Computed values

formula	space group	system	functional	density of states within about 0.4 eV of the Fermi level [states/eV per atom]
W2Mo2SeTe7	Pm	Bi substituting for Te (site 5 of 7), 1 in 14	r2SCAN+D3(BJ)	0.315